Computed values

monoclinic hafnium dioxide (#14), Ru(Hf) defect, net spin 0 μB at charge -2 and 1 μB at charge -3 by HSE06 (remark: a lower electronic state was found; one charge is never the lowest (negative U); the carrier changes its orbital on the way; one vibration describes it poorly; from an extrapolated curve; such barriers missed their lab check, and real ones can be far lower) => height of the crossing point above the initial-state minimum in the configuration coordinate diagram, electron capture at q = -2 1.08 eV, electron capture barrier from Marcus theory (initial charge state -2) 0.41 eV